Computed values

the Pt(Mg) alloy at 500 K was studied in DFT (r2SCAN), where its grain-boundary segregation free energy ΔG_seg equals 0.024 eV, its minimum segregation energy equals -0.188 eV and its misfit volume ΔV equals -0.526 Å³.

orthorhombic RuSb2(110) on top of monoclinic ZrSe3(001), coincidence cell 2 was studied in r2SCAN+rVV10 with HSE06 band edges, where its valence band lineup (film measured from the substrate) equals -0.126 eV and its conduction band lineup (film measured from the substrate) equals -0.551 eV.